First-principles data

1. amorphous oxide of In and Zn in the atomic ratio 1:1, O atom (of a hydroxyl; neighbours Zn at 2.04 Å (which has 4 O), In at 2.21 Å (6 O), In at 2.25 Å (6 O); H at 1.008 Å; 1.01 Å from the defect) at interstitial H (charge +1; as a hydroxyl; nearest metals In at 2.3 Å, Zn at 2.5 Å, In at 2.6 Å, In at 2.6 Å and In at 2.9 Å): LAK on r2SCAN geometries (remark: such values missed their lab check; a learned potential made the glass; the sign means little, as η is near 1) ¹⁷O NMR quadrupolar coupling parameter C_Q 3.80 MHz, electric field gradient asymmetry parameter 0.90
2. gaseous Rh(NMe2)2, name: bis(dimethylamido)rhodium: B2GP-PLYP-D3(BJ)//ωB97X-D3(BJ) (remark: not checked against measurements; a ground state's spin is unsure) first adiabatic ionization energy 7.14 eV, adiabatic EA 0.86 eV
3. unpassivated TiN(100) surface, reaction Hf(NEtMe)4 → Hf(NEtMe)3* + NEtMe* (dissociative adsorption), surface cell area 1.16 nm²: rev-vdW-DF2//r2SCAN+rVV10 (remark: r2SCAN+rVV10 missed its lab check on barriers; crowded by its periodic images) TS energy vs. separated reactants -1.32 eV, activation energy for the back reaction 0.62 eV
4. reduced-density amorphous InGaZnO$_4$ (ρ = 5.53 g cm⁻³), Zn atom (with a share of the trapped electrons; neighbours O at 1.93 and 1.97 Å; nearest metal Ga at 2.34 Å; 1.66 Å from the defect) at an O vacancy (charge 0; the missing O was bonded to 2 Ga and 3 Zn; nearest metals Zn at 1.7 Å, Ga at 1.7 Å, Ga at 2.3 Å, Zn at 2.4 Å and Zn at 2.5 Å): r²SCAN (remark: not checked against measurements; a learned potential made the glass; with the core hole its sign may differ) ΔE$_B$(Zn 1s, initial state) with respect to the pristine-film Zn average 1.28 eV, Zn 1s binding energy shift in the initial-state approximation, relative to the same atom without the defect 0.89 eV
5. gadolinium-doped Hf$_{0.5}$Zr$_{0.5}$O$_2$, antipolar orthorhombic phase (Pbca), 6.25% of cation sites doped, 1.56% of oxygen sites vacant as compensation, Hf$_{15}$Zr$_{15}$Gd$_2$O$_{63}$ SQS supercell, one configuration, matched to the polar phase's (111) plane at -3% biaxial strain, own lowest-energy orientation: r2SCAN+rVV10 (remark: not checked against measurements) minimum pseudocubic lattice parameter 4.978 Å, intermediate axis length of the pseudocubic unit cell 5.040 Å, longest pseudocubic lattice parameter 5.202 Å
6. electron attachment to an isolated MoOCl(OH) molecule with dissociation into neutral MoOCl and the OH⁻ anion: B2GP-PLYP-D3(BJ)//ωB97X-D3(BJ) (remark: not checked against measurements) thermochemical threshold at 0 K 2.86 eV
7. *CH$_2$C(CH)O → *CH$_2$C(C)O + *H over Ru(0001): harmonic transition-state theory on optB88-vdW//rev-vdW-DF2 (remark: the same calculation in rev-vdW-DF2 missed its lab check on barriers) 200 °C forward rate constant, log10(k/s⁻¹) 9.7, 300 °C forward rate constant, log10(k/s⁻¹) 10.3, 400 °C forward rate constant, log10(k/s⁻¹) 10.8, base-10 logarithm of the per-site reverse rate constant in s⁻¹ at 300 °C and unit coverages 7.6
8. low-cristobalite SiO$_2$ (101) facet terminated by single silanols at 4.9/nm², C atom (in C12H34HfN4; bonded to 3 H and C; one of 4 alike) of reacted Hf(NEtMe)4 (turned into C12H34HfN4 (with H2 from the slab, on O)), adsorbate coverage of 0.61 per nm²: r2SCAN ΔSCF on r2SCAN+rVV10 geometries (remark: its lab check passed, but had no case like this; other products may be lower) C 1s core-electron binding energy (CEBE) from the adsorbate-free substrate's vacuum level on a scale anchored to one measured line 291.10 eV
9. zinc-blende GeSi (space group F-43m), Ca on Si's site, ordered model, charge -2, Ca relaxed off the site: r²SCAN d(Ca–Ge) for the 3 closest Ge neighboring Ca or its starting site 2.82 Å, k$_{stretch}$(Ca–Ge) for the 3 nearest Ge neighbouring Ca or its starting site 4.5 eV/Å², d(Ca–Ge) for the 4th closest Ge atom among the neighbours of Ca and of its initial site 2.86 Å, k$_{stretch}$(Ca–Ge) for the 4th closest Ge to Ca among those adjacent to it or to its initial site 4.3 eV/Å²
10. the reaction SiHF2* → SiHF* + F* on Mo(321): rev-vdW-DF2 (remark: not checked against measurements) reaction energy E$_{rxn}$, non-interacting separate adsorbates -0.65 eV
11. amorphous mixed oxide of indium, gallium and zinc in the atomic proportions 4:2:3, O atom (bonded to 1 In and 2 Ga; 2.91 Å from the defect) at an O vacancy (charge +2; the missing O was bonded to 2 In and 2 Zn; nearest metals Zn at 2.3 Å, In at 2.5 Å, Zn at 2.6 Å, In at 3.1 Å and In at 3.3 Å): HSE06 on r2SCAN geometries (remark: such values missed their lab check; a learned potential made the glass) ¹⁷O NMR quadrupolar coupling parameter C_Q 6.82 MHz
12. Au (gold) (space group Fm$\bar{3}$m, no. 225): RPBE on rescaled r2SCAN geometries (remark: not checked against measurements) ballistic conductance per cross-sectional area of the bulk crystal for [100] transport at 300 K 0.839 ×10¹⁵ S/m²